{"formula": "free-standing SnO2(001) (α-PbO2-type parent phase, Pbcn, No. 60, thickness of 10 cation layers)", "case": "indices defined for lattice constants 4.7, 5.7, 5.2 Å, nothing adsorbed", "xc": "PBEsol on r2SCAN+rVV10 geometries", "remark": "not checked against measurements", "surface energy per unit area (mean of both faces) [J/m^2]": 1.51, "total energy minus that of the bulk rutile (P42/mnm) phase [meV per cation]": 297.5, "energy of the bulk counterpart above bulk rutile (P42/mnm) [meV per cation]": 42.4, "abs(E_vac(top face) − E_vac(bottom face)) [eV]": 0.00}
{"formula": "MFM capacitor at V = 0 (film: Pca21 Hf0.5Zr0.5O2 (001), both electrodes: TaN (111) with Ta termination)", "case": "8 cation planes thick, ordered alloy, rock-salt TaN strained to fit the film, abrupt single-domain model, polarization counted from cubic fluorite, with 1/2 N added for each outermost cation at its top interface, polarized away from the top interface, at the interface that the polarization points toward", "xc": "r2SCAN+rVV10", "remark": "not checked against measurements; an electrode reconstructed", "d_int (last cation plane of the film to first plane of the electrode) [Å]": 2.55, "buckling Δz of the first electrode plane [Å]": 0.39, "total Bader charge in the interface-side half of the electrode slab [e/nm²]": 1.42, "average Bader charge of the film's outermost O atoms [e]": -1.32, "furthest extent of the film's oxygen beyond its last cation layer towards the electrode [Å]": 1.02}